First-principles data

Formula & Space group & Case & Functional & Result \\
\hline
Sr3Mn2O7 & I4/mmm & - & r²SCAN & net spin moment 0.0 μ_B/atom \\
Cl$_4$Mo & C2/m, no. 12 & - & PBEsol+DMFT & largest persistent d-electron local moment in the paramagnet 0.655 μ_B; max. instantaneous d moment 1.775 μ_B; quasiparticle mass enhancement 1/Z 1.494 \\
Mn3B7O13Br & F-43c & spins up-up-down & HSE & calculated electronic band gap 4.7 eV \\
RbUO3Cl & P21/m & - & SOGGA11-X & calculated electronic band gap 6.2 eV \\
Ta2S8ICl & C2 & - & rev-vdW-DF2 & volumetric mass density 4.563 g cm⁻³; mean nearest-neighbor separation 2.339 Å; lattice parameter a 9.079 Å; b 10.73 Å; lattice parameter c 6.189 Å; ∠(a, c) of the conventional cell 109.5 ° \\
As$_4$CdGa$_2$Sn & I$\bar{4}$2m, no. 121 & - & TASK & electron effective mass 0.05 m₀ \\
ordered Hf$_{0.5}$Ti$_{0.5}$Cr$_2$ & Pmma, no. 51 & -1.5% uniaxial strain along [100] & GGA-PBEsol & mean atomic volume 14 Å^3/atom \\
AgCr$_6$Se$_8$ & R$\bar{3}$, no. 148 & on the lattice of Mo6AgSe8 & HSE03+SOC & calculated electronic band gap 0.0 eV \\